[r²SCAN+rVV10 shifted to the HSE06 gap] Sb2Te2S (R-3m): n(E ⊥ c) at 589 nm = 5.80, c-axis refractive index at 589 nm = 5.93
[r²SCAN+U shifted to the HSE06 gap] FePtPaO6 (P-31c): n(E ⊥ c) at 589 nm = 2.72, c-axis refractive index at 589 nm = 2.56
[r²SCAN+rVV10 shifted to the HSE06 gap] Tl2InGaBr6 (R-3): n(E ⊥ c) at 589 nm = 2.56, c-axis refractive index at 589 nm = 2.33
[r²SCAN shifted to the HSE06 gap] olivine LiScGeO4: real part of the refractive index for E ∥ a at 589 nm = 1.85, n (E ∥ b, λ = 589 nm) = 1.82, c-axis refractive index at 589 nm = 1.84
[r²SCAN shifted to the HSE06 gap] Tl3AgBe2F8 (P-3m1): n(E ⊥ c) at 589 nm = 1.77, c-axis refractive index at 589 nm = 1.76
[r²SCAN+rVV10 shifted to the HSE06 gap] Cs2Mg2S3 (C2/m): RI at 589 nm (almost normal to the bc plane) = 1.99, n (E ∥ b, λ = 589 nm) = 1.99, n(589 nm) at 7° from c = 2.01
[r²SCAN+rVV10 shifted to the HSE06 gap] Bi4SiTe7 (P-3m1): n(E ⊥ c) at 589 nm = 6.18, c-axis refractive index at 589 nm = 6.02
[r²SCAN+U shifted to the HSE06 gap] HfV3O9 (Cc): principal refractive index at 589 nm (3° from a) = 2.21, n (E ∥ b, λ = 589 nm) = 2.51, refractive index at 589 nm approximately along c* = 2.74
[r²SCAN+rVV10 shifted to the HSE06 gap] KTlSr2Cl6 (R3): n(E ⊥ c) at 589 nm = 1.71, c-axis refractive index at 589 nm = 1.69
[r²SCAN+U shifted to the HSE06 gap] Li2CePuCl8 (P2/m): principal refractive index at 589 nm (42° from a) = 1.66, n (E ∥ b, λ = 589 nm) = 1.72, n(589 nm) at 43° from c = 1.73
[r²SCAN shifted to the HSE06 gap] Rb2KTlF4 (P2/m): refractive index at 589 nm approximately along c* = 1.60, principal refractive index at 589 nm (6° from a) = 1.61, n (E ∥ b, λ = 589 nm) = 1.62
[r²SCAN shifted to the HSE06 gap] Rb3Y(BO3)2 (P-3m1): n(E ⊥ c) at 589 nm = 1.68, c-axis refractive index at 589 nm = 1.63
[r²SCAN shifted to the HSE06 gap] BaNb2O6 (C2/m): n (E ∥ b, λ = 589 nm) = 1.97, n(589 nm) at 13° from c = 1.99, principal refractive index at 589 nm (35° from a) = 2.10
[r²SCAN+rVV10 shifted to the HSE06 gap] C18H32CuN2O8P2 (P-1): RI at 589 nm (vibration direction 30° from b) = 1.55, principal refractive index at 589 nm (30° from a) = 1.68, n(589 nm) at 35° from c = 1.76
[r²SCAN shifted to the HSE06 gap] Na3LiP2O7 (C2221): real part of the refractive index for E ∥ a at 589 nm = 1.54, n (E ∥ b, λ = 589 nm) = 1.54, c-axis refractive index at 589 nm = 1.53
[r²SCAN+rVV10 shifted to the HSE06 gap] C19H13N (C2/c): n(589 nm) at 20° from c = 1.69, n (E ∥ b, λ = 589 nm) = 2.26, principal refractive index at 589 nm (33° from a) = 2.42